r2SCAN predicts that Li6ZnO4 (lithium zinc oxide) [#137] has a one-dimensional rms displacement of Li atoms at 0 K of 0.078 Å, a one-dimensional rms displacement of Zn atoms at 0 K of 0.041 Å and a one-dimensional rms displacement of O atoms at 0 K of 0.056 Å.